With PBEsol ΔSCF on HSE06 geometries, we obtain for an O atom (bonded to 2 Si at 1.64 to 1.66 Å and 1 Hf at 2.64 Å; 3.7 Å from the defect's centre; 1.1 Å into the amorphous SiO2 from the interface) at an O vacancy with added 2 H (charge 0; 0.3 Å into the amorphous SiO2 from the interface) in a stack of monoclinic HfO2(001) on amorphous SiO2 (remark: atoms' shifts narrowly missed their lab check; one small model of the interface; atoms move off their sites; includes this model's interface dipole) an O 1s core-level shift relative to the mean binding energy inside the defect-free monoclinic HfO₂ of 1.94 eV, an initial-state component of the O 1s CLS vs. the mean line in the interior of pristine m-HfO₂ of 0.76 eV and a core-hole screening contribution to the O 1s binding energy shift, referenced to the average over interior sites of defect-free m-HfO₂ of 1.18 eV.